Computed values

We ran HSE12s on a (100) surface slab of MgLa₂P₂ (thickness t ≈ 12 Å (ordered-cell indices), Y substitution at the outermost La sites) and found that its work function is 2.85 eV.
We ran r2SCAN+D3(BJ) on the Ti₂NbGe₆ (001) surface (C222) (slab thickness = 6.7 Å) and found that its work function is 4.21 eV.
We ran r2SCAN+SOC on the Zn₂WMoN₄ (11-20) surface (P-6m2) (slab thickness = 7.2 Å) and found that its work function is 4.07 eV.
We ran HSE on the (101) surface of V4WIr5 (P4/mmm) (10.8 Å film) and found that its work function is 4.37 eV.
When the IrRhZn₄Si₂ (11-20) surface (P-6m2) (slab thickness = 10.1 Å) is calculated with r²SCAN (remark: doubtful: the cell's symmetry or starting geometry may have kept it from a lower structure), the work function is 4.82 eV.
We ran WC on the (100) surface of BaIr2GaSn (P4/nmm) (4.4 Å film) and found that its work function is 2.95 eV.
We ran r²SCAN on the FeAl₆Ge₂ (10-10) surface (P-62m) (slab thickness = 11.7 Å) and found that its work function is 3.90 eV.
We ran optB88-vdW on the V₂ZnN (11-20) surface (R-3m) (slab thickness = 7.1 Å) and found that its work function is 3.60 eV.
When the CoNiCu₄ (010) surface (Cm) (slab thickness = 4.9 Å) is calculated with DFT-LDA, the work function is 4.49 eV.
When the Ti₃MoAl₂ (10-10) surface (P-3m1) (slab thickness = 7.7 Å) is calculated with r²SCAN, the work function is 3.97 eV.
We ran r²SCAN on the (100) surface of D022 MoNi3 (I4/mmm) (7.1 Å film) and found that its work function is 4.84 eV.
When the Nb₃Ga₂C (001) surface (P4₁32) (slab thickness = 3.5 Å) is calculated with HSE, the work function is 3.94 eV.
We ran DFT-LDA on the RuIr₄ (100) surface (I4/m) (slab thickness = 12.1 Å) and found that its work function is 5.42 eV.
When the (100) surface of HfRhPtIn (I-4m2) (4.2 Å film) is calculated with DFT-LDA, the work function is 4.24 eV.
We ran TASK on the BaIr₂ (001) surface (P4₃32) (slab thickness = 8.4 Å) and found that its work function is 2.83 eV.
We ran HSE on the BaAgSn (100) surface (P4/nmm) (slab thickness = 7.3 Å) and found that its work function is 2.86 eV.
When Pb substituting for Cr (next to 2 Br and 4 Te) in a sheet of Cr2Te2BrI (1 in 12) is calculated with DFT-LDA (remark: doubtful), the work function is 5.77 eV.
When the MgSc₂Ir (110) surface (Fm-3m) (slab thickness = 9.4 Å) is calculated with v2-sregTM, the work function is 4.04 eV.
When the Nb₄AlGeC₂ (11-20) surface (P-6m2) (slab thickness = 4.7 Å) is calculated with HSE, the work function is 3.89 eV.
When the RuB (100) surface (Immm) (slab thickness = 4.3 Å) is calculated with HSE, the work function is 4.54 eV.
We ran GGA-PBEsol on the Ag₂Al₃ (10-11) surface (R-3m) (slab thickness = 7.6 Å) and found that its work function is 4.34 eV.
When the (110) surface of RuRh2Pd (P4/mmm) (5.7 Å film) is calculated with r2SCAN+SOC, the work function is 4.92 eV.
When the FeCo₅Ga₆ (001) surface (Immm) (slab thickness = 6.0 Å) is calculated with r²SCAN, the work function is 4.75 eV.
When the L21 ScNi₂Ga (110) surface (slab thickness = 8.4 Å) is calculated with r²SCAN, the work function is 3.80 eV.
When the Y₂ScGe₂ (100) surface (P4/mbm) (slab thickness = 3.6 Å) is calculated with GGA-PBEsol, the work function is 3.10 eV.
When a (100) surface slab of Rh₂AgSn₂ (thickness t ≈ 11 Å (ordered-cell indices), Pd substitution at the outermost Rh sites) is calculated with HSE, the work function is 4.76 eV.
We ran r2SCAN+SOC on the (110) surface of AuAgIn (I4mm) (7.6 Å film) and found that its work function is 4.48 eV.
When a (110) surface slab of Hf₃RuZn₂ (~9 Å thick, outermost Ru replaced by Os) is calculated with HLE17, the work function is 4.59 eV.
We ran r2SCAN+rVV10 on the YCo₂BGe (100) surface (I4mm) (slab thickness = 3.7 Å) and found that its work function is 3.96 eV.
When the Sc₆As₂S (010) surface (C2/m) (slab thickness = 3.7 Å) is calculated with r²SCAN, the work function is 2.83 eV.
We ran r²SCAN on the (010) surface of Ca2Pt2Cd (Immm) (8.7 Å film) (remark: doubtful) and found that its work function is 3.36 eV.
When the Sc₂NiAs (010) surface (Amm2) (slab thickness = 5.5 Å) is calculated with DFT-LDA, the work function is 4.02 eV.